Simulation summary

Formula	Space group	Case	experiment	Method	Result
Ta2Cr3Mn	Cmmm	-	-	mBEEF	DOS within ~0.4 eV of EF 0.725 states/eV per atom
SnO2	Pnma	(001)-oriented surface, film thickness 11.3 Å	SnO2 (P42/mnm): electron affinity = 4.8 eV	r2SCAN+D3(BJ)	electron affinity 6.4 eV